DFT results

formula & symmetry & system & theory & result & experimental value \\
\hline
AlN & P6$_3$/mmc & P63/mmc symmetry prior to optimization & RPBE & formation enthalpy -0.69 eV atom⁻¹ & AlN (P63mc): formation enthalpy -76.5 kcal/mol (298 K) \\
KNaO & F$\bar{4}$3m & - & DFT-PBEsol & effective mass of electrons 0.35 m_0 & - \\